Computed values

Compound, Space group, Method, Result
La3Cu2Si4, C2/m, r2SCAN, ΔEf -0.7 eV atom⁻¹
Nd3Pd5Sn5, C2/m, r2SCAN, ΔEf -0.8 eV atom⁻¹
FePdPt2, R3m, r2SCAN, magnetic moment on the iron atom 3.29 Bohr magnetons; magnetic moment on the palladium atom 0.28 Bohr magnetons
Na2InAlF6, R3, r2SCAN, ΔEf -3.1 eV atom⁻¹